Simulation summary

NbGa3(001) (I4/mmm) on Ba2ZrO4(001) (I4/mmm) by r²SCAN+rVV10 -> shortest distance across 1.92 Å, interface dipole 2.71 eV